Computed values

2H-MoS2, oxygen–vacancy complex (O_S–Vac_S), 2H phase, at the experimental lattice parameters, q = 0 by DFT (r2SCAN) (remark: such values missed their lab check, which had only other elements) → initial-state chemical shift of the Mo 3d binding energy with respect to the defect-free host, averaged over 3 atoms located 1.7 Å from the center of the defect 0.17 eV, initial-state chemical shift of the S 2p binding energy with respect to the defect-free host, averaged over 6 atoms located 3.4 Å from the center of the defect 0.04 eV, initial-state chemical shift of the S 2p binding energy with respect to the defect-free host, averaged over 6 atoms located 3.6 Å from the center of the defect 0.06 eV